First-principles data

Calculations on interstitial O near the interface of amorphous HfO2 on amorphous Al2O3 (1.8 Å into the amorphous HfO2 from interface 1, bonded to 2 Al + 1 O at charge +2, bonded to 4 Al at charge -2) with hybrid DFT (HSE06) (remark: one site in one model; a metastable level; the glass itself may hold the carrier; the defect moves or rebonds away from this site; its depth differs with its charge; this method missed its lab check; includes rebonding) yield a vertical trap level E$_T$ − E$_V$(a-HfO$_2$) for charge +1 → 0 of 3.82 eV, an E$_{relax}$ after vertical transition (+1 → 0) of 3.29 eV and a ΔQ (+1/0) of 21.7 amu^½ Å.